Simulation summary

CsCr(CO3)2 (#148) by r²SCAN+U -> mean spins with what they induce (Cr) 3 μB